| Crystal | Symmetry | System | Functional | Remark | Result |
|---|---|---|---|---|---|
| Zr2Sn | P63/mmc | - | PBEsol | - | enthalpy of formation -0.56 eV atom⁻¹ |
| FeRh3Al2 | P4/mmm | - | N12 | doubtful: it includes the strain energy of another functional's geometry | enthalpy of formation -0.71 eV atom⁻¹ |
| RbKPdBr4 | Pmmm, No. 47 | V_K^×, 28-atom cell, μ_i = μ_i(pure element) | HSE06 | doubtful: it includes the strain energy of another functional's geometry | formation energy E_f 5.14 eV |
| Mn2ZnC | R-3m, No. 166 | (11-20)-oriented surface, 7.0 Å thick | r2SCAN | - | density of electronic states g(E) within roughly 0.2 eV on either side of the Fermi level 0.512 states/eV per atom; spin polarization P close to the Fermi level -11.80 %; max. atomic spin moment m_s 3.284 μ_B |
| antiperovskite Ca3SnO | Pm-3m | As substituting for Sn, 1 in 8 | MACE-MPA-0+D3(BJ) (machine-learned potential) | - | ΔE_sub -0.27 eV |
| Y2Sc4AlN7 | R-3m, No. 166 | V_Y^×, 42-atom supercell | HSE06 | doubtful | M_tot per cell 1 μ_B |
| Ti5ReMo2 | Pmm2, No. 25 | - | BLYP | doubtful: it includes the strain energy of another functional's geometry | enthalpy of formation -0.12 eV atom⁻¹ |
| KRhF6 | R-3m, No. 166 | (11-20)-oriented surface, 3.8 Å thick | TASK | - | total magnetic moment per atom 0.25 Bohr magnetons per atom |
| Zr6SnBi2 | P-62m, No. 189 | - | HSE06 | - | calculated E_g 0.00 eV |
| Ge7C | Pmm2, No. 25 | P_Ge (site 2 of 5), dopant: P, 3.57% | HSE06 | - | density of electronic states g(E) within roughly 0.4 eV on either side of the Fermi level 0.084 states/eV per atom |
| HgTeSe2 | - | S_Se in a sheet, 1 of 24 replaced | LDA | - | electron affinity 4.10 eV |
| VFe2Pd6 | Fmmm, No. 69 | (010)-oriented surface, 11.2 Å thick | MACE-MPA-0 (machine-learned potential) | - | surface energy 1.28 J/m2 |
| LiCuAl2Se4 | I-4, No. 82 | V_Li^×, 64-atom cell, μ_i = μ_i(pure element) | PBEsol | - | formation energy E_f 2.61 eV |
| WCl3Br | C2/m, No. 12 | - | HISS | - | calculated HOMO-LUMO gap 1.388 eV |
| Mg5Pt6Al | Immm, No. 71 | Fe_Pt (13-fold site), 1 of 12 replaced | rMS-RPBEl | - | density of electronic states g(E) within roughly 0.4 eV on either side of the Fermi level 0.298 states/eV per atom; spin polarization P close to the Fermi level -21.15 %; M_tot per cell 2.206 μ_B; max. atomic spin moment m_s 2.397 μ_B |
| Ru2CoNi2Al5 | P4mm, No. 99 | V_Co^×, 40-atom supercell | r2SCAN | - | average outward displacement of the defect's nearest neighbors -0.008 Å; maximum host-atom displacement 0.034 Å |